When In16As15N (I-43m) is calculated with r2SCAN+rVV10, the volume is 27.1 Å³/atom.
We ran r2SCAN on benitoite-type BaTiSi3O9(10-10) (remark: may be polar) and found that its surface energy is 1.45 J/m2.
We ran HSE06 on Pb3SnTe4 (P4/mmm, tetragonal) and found that its computed band gap is 0.67 eV.
When Ti2VO5 (Cmcm, orthorhombic) is calculated with r2SCAN+U, the volume is 11.6 Å³/atom.
When Cu3Sn4 (C2/m) is calculated with r2SCAN, the formation energy is 0.08 eV/atom.
We ran r2SCAN on SrPdIn2(170) (Cmcm, orthorhombic) and found that its surface energy is 0.73 J/m2.
We ran r2SCAN on Ti3SnO8 (Cmmm, orthorhombic) and found that its hole self-trapping energy is 0.202 eV and its depth of the self-trapped hole's level is 1.05 eV.
We ran r2SCAN+U, scaled to measurement on Mg2Ga2Se2S3 (P-3m1, trigonal) and found that its energy of Mn²⁺'s emission from r2SCAN+U is 1.69 eV.
We ran r2SCAN on Ag18PdN6Se5O18 (P1, triclinic) and found that its volume is 14.7 Å³/atom.
When Bi3SiS6 (Cmc21, orthorhombic) is calculated with r2SCAN+rVV10, the density is 5.70 g/cm³, the energy above competing phases is 99 meV/atom, the cohesive energy is 3.52 eV/atom and the states at Fermi level is 0.47 per eV per atom.
We ran HSE06 with spin-orbit coupling where it matters, averaged at 300 K, over all directions on Bi2OSe2 (P4/nmm) (carriers: holes) and found that its mean hole mass in HSE06 is 0.17 mₑ.
We ran r2SCAN on Ca2AlCrO5 (Ima2, orthorhombic) and found that its density is 3.76 g/cm³, its energy above competing phases is 0 meV/atom and its cohesive energy is 5.90 eV/atom.
When the (001) surface of Zr2Ti3Ge4 (P21/c) is calculated with r2SCAN, the surface energy is 1.99 J/m2.
We ran r2SCAN on ZrGe3 (Cmcm, orthorhombic) and found that its shear modulus is 72 GPa and its Young's modulus is 176 GPa.
We ran r2SCAN+rVV10 on MgC20N2F28(10-1) (P-1, triclinic) and found that its surface energy is 0.13 J/m2.
We ran r2SCAN+rVV10 on CuZn2InSe4(110) (I-4, tetragonal) and found that its surface energy is 0.66 J/m2.
When Mg5TeSe4 (I-4m2, tetragonal) is calculated with the study of doping limits (r2SCAN, against HSE06's band edges), the n-type doping limit below the conduction-band bottom is -0.643 eV and the p-type doping limit above the valence-band top is 0.06 eV.
When CaCu3Sn4O12 (Im-3) is calculated with r2SCAN+U, the formation energy is -1.76 eV/atom.
When the neutral Vac_O defect in pyrochlore yttrium dititanate (Fd-3m, cubic) is calculated with r2SCAN, the change of the net moment by a vacancy is 0.00 μB.
We ran r2SCAN on MgSn(AsO4)2 (C2/m, monoclinic) and found that its shear modulus is 53 GPa and its Young's modulus is 130 GPa.
We ran RPBE on TaSiAs(001) (P4/nmm, tetragonal) (remark: on (001), O next to Ta, H to As) and found that its barrier to splitting gaseous H2O in RPBE is 1.13 eV, its transition-state energy for splitting H2O in RPBE is 1.13 eV and its energy of H2O's fragments side by side in RPBE is 0.84 eV.
We ran PBEsol on the (20-1) surface of Ni5B2 (C2/c) (no spin) and found that its surface energy is 2.71 J/m2.
When LiDy4S5 (I4/m, tetragonal) is calculated with r2SCAN+rVV10 (remark: 4f moments left out), the magnetic moment is 0.00 μB/atom.
We ran r2SCAN+rVV10 on Ag2Al2SeS3 (C2) and found that its density is 4.25 g/cm³, its energy above competing phases is 3 meV/atom and its cohesive energy is 4.07 eV/atom.
When CaCu2Si (P63/mmc, hexagonal) is calculated with r2SCAN, the bulk modulus is 75 GPa.
When SrCaGe (Pnma) (gap: HSE06, wavelength: 589, thickness: 500) is calculated with an independent-particle absorption spectrum (r2SCAN, shifted to HSE06's gap), the computed height of the onset of absorption above the band gap is 0.05 eV, the refractive index at 589 nm is 4.33 and the birefringence at 589 nm is 0.628.
We ran r2SCAN on NaCaBi2 (P4/mmm) and found that its mean energy of a set of vacancies is 0.72 eV.
When distorted infinite-layer CaFeO2(110) is calculated with r2SCAN (remark: about 2.1 eV less on a face of like energy), the semilocal electron affinity is 3.83 eV and the semilocal ionisation energy is 4.90 eV.
When BiScO4(101) (P2/c, monoclinic) is calculated with HSE06, as a correction to r2SCAN+rVV10 (remark: about 1.5 eV less on a face of like energy), the ionisation energy by HSE06 is 8.07 eV and the electron affinity by HSE06 at the most stable face is 5.15 eV.
When LaY3O6 (Ia-3) (start: r²SCAN) is calculated with G0W0 from r2SCAN, the least direct gap by G0W0 from r2SCAN is 6.00 eV and the excess of the least direct gap over the band gap by G0W0 from r2SCAN is 0.06 eV.
We ran r2SCAN, at 300 K with vibrations on Sr2ScSbO6 (P21/c) and found that its volume at 300 K with vibrations by r2SCAN is 13.18 Å³ per atom.
We ran rev-vdW-DF2 on Y2N (R-3m, rhombohedral) (nonmagnetic calculation) and found that its density is 5.15 g/cm³ and its states at Fermi level is 0.706 per eV per atom.